cubic VFeRuZn in F4̄3m, no. 216 | DFT (r2SCAN) | reflectance at 450 nm: 61 % | reflectance at 550 nm: 63 % | reflectance at 633 nm: 60 % | reflectance at 650 nm: 60 %